Computed values

SmTiSi (P4/nmm)
functional: GGA-PBE
shear modulus G: 37 GPa
Young's modulus: 97 GPa